Calculated properties

compound & case & theory & remark & log10 of an upper bound on the high-pressure rate constant in s⁻¹ (200 °C) & log10 of an upper bound on the high-pressure rate constant in s⁻¹ (300 °C) & log10 of an upper bound on the high-pressure rate constant in s⁻¹ (400 °C) \\
\hline
gas-phase reaction ZnH(iPr) → ZnH + iPr & - & a collision-limit estimate on ωB97M(2)//PBE0-D3(BJ) & not checked against measurements & -11.3 & -6.2 & -2.6 \\
gas-phase reaction Mg(acnac)2 → Mg(acnac) + acnac & acnac: 4-methylamino-3-penten-2-onato & a collision-limit estimate on CCSD(T)//PBE0-D3(BJ) & not checked against measurements & -33.7 & -24.2 & -17.5 \\
gas-phase reaction GeMe3(OH) → GeMe2(OH) + Me & - & a collision-limit estimate on ωB97M(2)//PBE0-D3(BJ) & not checked against measurements & -19.0 & -12.5 & -7.9 \\
the gas-phase reaction GaH3(NCMe) → GaH3 + MeCN & NCMe: acetonitrile & a collision-limit estimate on ωB97M(2)//PBE0-D3(BJ) & not checked against measurements & 9.9 & 11.0 & 11.8 \\
gas-phase reaction YCp2(OMe) → YCp2 + OMe & - & a collision-limit estimate on r2SCAN-D4//PBE0-D3(BJ) & not checked against measurements & -32.4 & -23.6 & -17.4 \\
gas-phase reaction AlCl2(OH) → AlCl(OH) + Cl & - & a collision-limit estimate on CCSD(T)//PBE0-D3(BJ) & not checked against measurements & -36.8 & -27.5 & -20.9 \\
the gas-phase reaction Mg(nacnac)2 → Mg(nacnac) + nacnac & nacnac: N,N'-dimethyl-2,4-pentanediiminato & a collision-limit estimate on PBE0-D3(BJ) & not checked against measurements & -28.1 & -19.5 & -13.4 \\
gas-phase reaction NH2Cl → NHCl + H & - & a collision-limit estimate on ωB97M-V//PBE0-D3(BJ) & not checked against measurements & -25.7 & -18.3 & -13.0 \\
the gas-phase reaction SiCpCl3 → SiCl3 + Cp & - & a collision-limit estimate on ωB97M(2)//PBE0-D3(BJ) & not checked against measurements & -16.0 & -9.7 & -5.3 \\
the gas-phase reaction TiEtCl3 → TiEtCl2 + Cl & - & a collision-limit estimate on PBE0-D3(BJ) & not checked against measurements & -27.7 & -19.9 & -14.4 \\
gas-phase reaction TiF → Ti + F & - & a collision-limit estimate on r2SCAN-D4//PBE0-D3(BJ) & not checked against measurements; a ground state's spin is unsure & -54.1 & -42.0 & -33.5 \\
gas-phase reaction AsHCl2 → AsCl2 + H & - & a collision-limit estimate on ωB97M-V//PBE0-D3(BJ) & not checked against measurements & -13.5 & -8.2 & -4.6 \\
gas-phase reaction SiI(OMe)3 → SiI(OMe)2 + OMe & - & a collision-limit estimate on ωB97M-V//PBE0-D3(BJ) & not checked against measurements & -35.0 & -25.5 & -18.8 \\
the gas-phase reaction [Lu(OEt)3]2 → 2 Lu(OEt)3 & - & a collision-limit estimate on ωB97M-V//PBE0-D3(BJ) & not checked against measurements & -9.7 & -3.8 & 0.3 \\
gas-phase reaction GaCpCl2 → GaCpCl + Cl & - & a collision-limit estimate on r2SCAN-D4//PBE0-D3(BJ) & not checked against measurements & -27.3 & -19.5 & -14.1 \\
gas-phase reaction MoCl3(OiPr)2 → MoCl3(OiPr) + OiPr & - & a collision-limit estimate on r2SCAN-D4//PBE0-D3(BJ) & not checked against measurements & -9.5 & -4.3 & -0.6 \\